bare TiN(100), Mg atom (bonded to 6 C, and to N of the surface) of intact adsorbed MgCp2, coverage 0.86 per nm² by r2SCAN ΔSCF on r2SCAN+rVV10 geometries (remark: its lab check passed, but had no case like this; partly dissociated, with a bond stretched by over 18%; its calibration, in a metal, may not carry over) -> Mg 2p3/2 core-level binding energy relative to E<sub>F</sub> (calibrated against one experimental peak) 51.62 eV